[optB88-vdW] HNa2 (space group P-3m1, trigonal), neutral H self-interstitial (H_i), 27-atom cell, H-rich growth conditions (remark: doubtful: it includes the strain energy of another functional's geometry): formation energy = -0.22 eV
[LDA] YNbO4 (yttrium niobate) (space group P2/c, monoclinic) (remark: doubtful: it includes the strain energy of another functional's geometry): ΔHf = -3.61 eV/atom
[GGA-PBE] hexagonal close-packed ruthenium (0001), 4.2-Å-thick slab: density of states within about 0.2 eV of the Fermi energy = 1.438 states/eV per atom
[GGA-PBEsol] ZrTi2N3 (space group P-3m1), Mo substituting for Zr, 1 in 4: density of states within about 0.4 eV of the Fermi energy = 0.402 states/eV per atom